{"compound": "AlN: AlN with 2 B and 1 Si added, and 2 Al removed, in charge state +2, structure 9d1e8d", "method": "Our DFT code (PBEsol)", "energy relative to the starting structure [eV]": -0.41}
{"compound": "H5Li4Na", "space_group": "R-3m", "method": "HSE06", "theoretical VBM–CBM gap [eV]": 4.5}
{"compound": "RbNaBa2F6", "space_group": "P21/c", "method": "r²SCAN", "density [g/cm3]": 4.27, "cohesive energy Ec [eV per atom]": 4.68}
{"compound": "CH3|Si1Ge1|H at −1.5% strain with 16×10¹² electrons per cm²", "method": "VASP (PBE, rigid bands)", "gate voltage [V]": 3.37, "capacitance equivalent thickness [nm]": 1.64}